compound & space group & method & remark & calculated E_gap [eV] \\
\hline
TeSe2 & R-3m, no. 166 & r2SCAN+SOC & doubtful: the gap is so narrow that the bands may be crossed or inverted & 0.12 \\